Simulation summary

With DFT (r2SCAN), we obtain for hexagonal TiB₂ (under biaxial strain of -1% in the (112̄0) plane) a frequency of the lowest Γ-point optical mode (negative values denote imaginary frequencies) of 525.4 cm^-1. Calculations on tetragonal TlTcO₄ with DFT (LDA) yield a frequency of the lowest Γ-point optical mode (negative values denote imaginary frequencies) of 50.07 cm^-1. With MACE-MPA-0+D3(BJ) (machine-learned potential), we obtain for the potassium mercury titanium telluride K₂HgTiTe₄ (space group I4̄2m) (under biaxial strain of -1.5% in the (001) plane) a frequency of the lowest Γ-point optical mode (negative values denote imaginary frequencies) of 23.14 cm^-1. Calculations on Mg₂AsCl (space group R3m) (cell parameters taken from Mg₂PCl) with MACE-MPA-0 (machine-learned potential) yield a frequency of the lowest Γ-point optical mode (negative values denote imaginary frequencies) of 29.93 cm^-1. Calculations on Zn2N (space group R-3m) with PBE+D3(BJ) yield a frequency of the lowest Γ-point optical mode (negative values denote imaginary frequencies) of 136.2 cm^-1. Calculations on the yttrium indium nitride YInN₂ (space group P4/mmm) with DFT-PBEsol yield a frequency of the lowest Γ-point optical mode (negative values denote imaginary frequencies) of 114.6 cm^-1. Calculations on LiSrIn3P4 (space group P-43m) with DFT-PBEsol yield a frequency of the lowest Γ-point optical mode (negative values denote imaginary frequencies) of 57.45 cm^-1. Experiment gives Na2CO3 (C2/m) a refractive index of 1.535 (powder). With DFT-PBE, we obtain for natrite (Na₂CO₃) a frequency of the lowest Γ-point optical mode (negative values denote imaginary frequencies) of -81.79 cm^-1, an average high-frequency dielectric constant of 2.325 and a long-wavelength refractive index n∞ averaged over polarisation directions of 1.525.